Computed values

Crystal; Space group; System; Method; Remark; Result
Sc4Ge2C; I4/mmm; -; r2SCAN meta-GGA; -; "density 4.21 g/cc; decomposition energy ΔEd (compound minus competing phases) -10 meV per atom; cohesion energy 5.39 eV/atom; DOS(EF) 0.08 per eV per atom"
SrThP2; P63/mmc, No. 194; -; r2SCAN meta-GGA; -; clamped-ion permittivity ε∞ computed with the r2SCAN functional 10.76
Zr3AsTe3; P21/m; -; r2SCAN+rVV10; -; volume per atom 26 Å^3/atom
Cu2MgSn3S8; R-3m, No. 166; -; r2SCAN+rVV10; -; formation energy -0.7 eV/atom
(011)-oriented AlSn15O32 surface; Fmmm, No. 69; -; r2SCAN meta-GGA; -; surface energy γ 1.4 J/m²
Sr3Al2As4; C2/c; -; r2SCAN+rVV10; -; formation energy -1.2 eV/atom
(101)-oriented AgCd2AlSe4 surface; I-42m, No. 121; -; r2SCAN meta-GGA; -; surface energy γ 0.4 J/m²
(100)-oriented cubic perovskite barium plumbate surface; -; -; r2SCAN+rVV10; -; surface energy γ 1.1 J/m²
KNaBi2Ti4O12; Amm2; (010) surface; r2SCAN meta-GGA; perhaps lowered by a distortion; surface energy γ 1.0 J/m²
Bi14MoO24; P1; -; HSE06 hybrid DFT; -; "theoretical minimum direct energy gap 4.07 eV; theoretical band gap with SOC 3.62 eV; density 8.30 g/cc; decomposition energy ΔEd (compound minus competing phases) -4 meV per atom"
Sr2Ga2O5; Pbam, No. 55; -; r2SCAN+rVV10; -; bulk modulus B0 137 GPa
Ni3Si4; R-3m, No. 166; point defect O_i; r2SCAN meta-GGA; -; "excess volume of the cell with one added O atom over the pristine cell 9.0 Å^3; ΔM_tot of the cell on adding one O atom 0.00 μB"